Computed values

| Crystal | Space group | System | Functional | Remark | Result |
|---|---|---|---|---|---|
| Ba3Mn2S6 | I4/mmm | - | hybrid DFT (HSE06) | - | formation energy -1.6 eV atom⁻¹ |
| B2 CoFe | - | ε_biax = +2.4% in the (110) plane | DFT (r2SCAN) | without LO-TO splitting | top zone-centre optical mode 280 cm⁻¹ |
| MgPd2Ag3 | P6/mmm | - | PET-OMat-S (machine-learned potential) | - | formation energy -0.1 eV atom⁻¹ |
| V2CuSi | P4/mmm | - | PET-OMat-S (machine-learned potential) | - | V/N 13 Å^3/atom |
| NaBa2CsCl6 | R3 | - | DD-RSH-CAM | - | calculated minimum direct energy gap 8.737 eV |
| K2SrOsO6 | Fm-3m | - | DFT (PBEsol) | doubtful | reciprocal of the direction-averaged inverse hole effective mass 2.723 mₑ |
| ScCo2Zr | Fm-3m | - | HSE03 | - | V/N 17 Å^3/atom |
| GeSi7 | Cm | ε_biax = -2.4% in the (001) plane | DFT (LDA) | - | calculated minimum direct energy gap 0.885 eV |
| YTiRh2 | P4/mmm | - | DFT (PBEsol) | - | Debye temperature from elastic constants 309.6 K |
| Ag3PdNi | P2/m | - | DFT (LDA) | doubtful: it includes the strain energy of another functional's geometry | energy relative to the composition-weighted average of Pd4Ni and Ag4Ni in their R-3m forms -10.01 meV per atom |
| MgAu2Se4 | I4_1/a | - | DFT (r2SCAN) | - | lowest optical phonon frequency at Γ (imaginary shown as negative) -27.94 cm⁻¹ |
| La4CdNiO4 | Cmmm | - | hybrid DFT (HSE06) | - | density of electronic states g(E) within roughly 0.4 eV on either side of the Fermi level 0.307 states/eV per atom; isotropic shear modulus μ (Hill approximation) 16.35 GPa; Young's modulus (Voigt–Reuss–Hill average) 44.92 GPa; maximum phonon frequency at Γ (simulation cell) 513.5 cm⁻¹; ν (Hill average) 0.374; longitudinal wave velocity of the polycrystalline aggregate 3.679 km/s |